With DFT-LDA, we obtain for C10Br8N2 (P21/c, no. 14) (under an applied pressure of 3 GPa) a hole mass (harmonic mean over directions) of 2.078 m_e.
With MACE-MPA-0 (machine-learned potential), we obtain for Na3TaSe4 (I-42m) a formation energy of -0.98 eV per atom.